r2SCAN ΔSCF on r2SCAN+rVV10 geometries gives a surface Hf atom (bonded to 6 O, and to N of the adsorbate; 1.6 Å below the adsorbate-free surface's top heavy atom) beside intact adsorbed imidazole on hydroxyl-covered monoclinic HfO2(-111) with OH densities of 2.3 nm⁻² (terminal) and 2.3 nm⁻² (bridging) (coverage 0.76 per nm²) (remark: its lab check passed, but had no case like this; its calibration, in a metal, may not carry over; less sure for a transition metal in a compound) a binding energy Eb of the hafnium 4f7/2 level with respect to the vacuum level of the surface without adsorbates (calibrated to one measured line) of 21.50 eV.